Task: estimate the SevenNet-l3i5 (machine-learned potential) result for monoclinic Al5Cu2NiRu2 (#8).
Answer: lowest optical phonon at the zone centre (negative if imaginary) 103.1 cm⁻¹

Task: estimate the MACE-MPA-0 (machine-learned potential) result for La2CoAuC (P4/mmm).
Answer: lowest optical phonon at the zone centre (negative if imaginary) -26.26 cm⁻¹

Q: What does PET-OMat-S+D3(BJ) (machine-learned potential) give for cubic HgCaKSb (#215)?
A: The lowest optical phonon at the zone centre (negative if imaginary) is 31.23 cm⁻¹.

Q: What does SevenNet-l3i5 (machine-learned potential) give for trigonal AlY3Mg2 (#164)?
A: The lowest optical phonon at the zone centre (negative if imaginary) is 79.26 cm⁻¹.